First-principles data

| Crystal | Symmetry | Case | Method | Remark | Result | expt. |
|---|---|---|---|---|---|---|
| Na₆NI₃ | Fm-3m | - | DFT (PBEsol) | - | density 2.954 g/cc; mean nearest-neighbor separation 2.653 angstrom; cell length a 10.62 angstrom; average distance from the Na site to its first coordination shell 2.279 angstrom | - |
| Zr₃MoN₄ | Cmmm | at 6 GPa | DFT (PBE) | - | electronic density of states near the Fermi level (within about 0.2 eV) 0.310 states/eV per atom | - |
| ZrSe₂ | - | 2D sheet | DFT (PBEsol) | - | m_e* 0.33 m₀ | - |
| C | R-3m | +1% uniaxial strain along [1-100] | GFN1-xTB (tight binding) | - | computed bandgap 0.00 eV | unstrained C (diamond, Fd-3m): band gap 5.4 eV (300 K) |
| Pt2Al3 | P-3m1 | -2.4% biaxial strain in the (0001) plane | MEAM (force field) | - | E(ε) − E(0) 20.01 meV atom⁻¹; ⟨σ_∥⟩ (tension positive) -8.435 GPa | - |
| CsScMo₂O₈ | P-3m1 | +1% uniaxial strain along [1-100] | r2SCAN meta-GGA | - | E(ε) − E(0) 0.416 meV atom⁻¹; σ_uniaxial (tensile > 0) 0.678 GPa | - |
| ZrNbCN | P4/mmm | - | MACE-MPA-0 (machine-learned potential) | - | bulk modulus K 289 GPa | - |
| Al₄SbAs₃ | P-43m | - | SCAN | - | m_h* (harmonic average over directions) 0.219 m₀ | - |
| Ba₃ZrTi₂O₉ | P4mm | +1% biaxial strain in the (001) plane | DFT (PBEsol) | - | cell length a 4.092 angstrom; length of lattice vector c 12.02 angstrom; density 6.130 g/cc; mean nearest-neighbor separation 2.162 angstrom; minimum distance from O to its nearest neighbors 1.916 angstrom; longest O bond length in the first coordination shell 2.116 angstrom | - |
| delafossite ScAgO₂ | - | - | SevenNet-l3i5 (machine-learned potential) | - | C44 9.92 GPa; Poisson's ratio ν_H in the Hill approximation 0.379 | - |
| GdAu₄Si₂ | P4₂/mmc | - | PBE+U | - | largest atomic spin magnetic moment 6.900 μ_B | - |
| In₃GaP₄ | R3m | -1.6% biaxial strain in the (0001) plane | PBEsol+D3(BJ) | - | m_e* 0.09 m₀ | - |
| Cd₄SiS₆ | Cc | +5.4% shear strain between [010] and [100] | SevenNet-0 (machine-learned potential) | - | E(ε) − E(0) 3.157 meV atom⁻¹; shear component of the stress tensor 0.768 GPa | - |
| Ga2SeS | P3m1 | - | PBE+D3(BJ) | - | m_h* (harmonic average over directions) 0.312 m₀ | - |
| ZrWSi | P-62m | - | AM05 | doubtful: it includes the strain energy of another functional's geometry | formation energy from the elements -0.60 eV atom⁻¹ | - |
| Pb₂SeTe | R-3m | +0.5% biaxial strain in the (0001) plane | PET-OMat-S (machine-learned potential) | - | lowest q = 0 optical phonon frequency ν_opt (minus sign if imaginary) 13.44 1/cm | - |
| willemite-II Si₃N₄ | - | - | GFN1-xTB (tight binding) | - | m_e* 0.68 m₀ | Si3N4 (amorphous): electron mass 0.5 m_e (film, approximate value) |
| LiAgTa2O6 | R32 | +1.5% biaxial strain in the (0001) plane | DFT (PBEsol) | - | E(ε) − E(0) 3.515 meV atom⁻¹; ⟨σ_∥⟩ (tension positive) 3.492 GPa | - |
| HfSnO₄ | R-3m | - | PET-OMat-S (machine-learned potential) | - | atomic volume 11.1 Å3/atom | - |
| In₂GaSe₂S₂ | P3m1 | at 8 GPa | rSCAN | - | electronic density of states near the Fermi level (within about 0.2 eV) 0.483 states/eV per atom | - |
| HfZrS₂Se₂ | - | 2D sheet, -1.5% biaxial strain in its plane | DFT (PBE) | - | computed bandgap 0.51 eV | - |
| Sc₅InN₆ | C2/m | - | DFT (PBEsol) | - | cell length a 16.48 angstrom; b-axis length 3.188 angstrom; length of lattice vector c 5.507 angstrom; density 5.152 g/cc; mean nearest-neighbor separation 2.217 angstrom; lattice angle β of the conventional cell 109.3 deg | - |
| WSSe | R3m | at 2 GPa | GFN1-xTB (tight binding) | - | atomic volume 17.1 Å3/atom | - |
| BaSrTi2O6 | Fm-3m | +4.5% biaxial strain in the (001) plane, other dimensions held | DFT (PBE) | - | E(ε) − E(0) 53.39 meV atom⁻¹; ⟨σ_∥⟩ (tension positive) 13.69 GPa | - |